First-principles data

compound, system, functional, remark, result
[Ru(H₂O)₆]³⁺(aq) + C₆H₄O₂²⁻(aq) ⇌ [Ru(C₆H₄O₂)(H₂O)₄]⁺(aq) + 2 H₂O, "ligand, in any protonation state: catecholate", ωB97M-V/SMD//B3LYP-D4 with no outer waters, this method missed its lab check; the method's mean absolute error on like measurements is 8.1 log units, "log K for binding at 25 °C 46.6; standard free energy of reaction (ΔG°_r, 25 °C) -266.0 kJ/mol"
reaction [Pb(H₂O)₆]²⁺ + C₂H₂N₃⁻ ⇌ [Pb(C₂H₂N₃)(H₂O)₃]⁺ + 3 H₂O in aqueous solution, "ligand, in any protonation state: 1,2,4-triazole", ωB97M-V/C-PCM//B3LYP-D4 with no outer waters, the same calculation in ωB97M-V/SMD missed its lab check, log K for binding at 25 °C 10.8